DFT results

1. tetragonal Si3Ge(112) [diamond structure (110)]/cubic SnTe(110) interface: r2SCAN+rVV10 with HSE06 band edges valence band offset of the film with respect to the substrate -0.440 eV, conduction band offset of the film with respect to the substrate 0.130 eV
2. trigonal PtSe2(0001) with a tetragonal Zr2Ni(101) overlayer: r2SCAN+rVV10 interface separation energy 2.56 J/m2, minimum interfacial distance 2.33 Å, work function difference (film minus the substrate) -1.38 eV
3. cubic SrZrO3(100) with a tetragonal MoB(001) overlayer: r2SCAN+rVV10 minimum interfacial distance 2.14 Å, dipole potential step across the interface 1.36 eV
4. Na (elemental sodium) [Im-3m]: r2SCAN formation enthalpy 0.00 eV atom⁻¹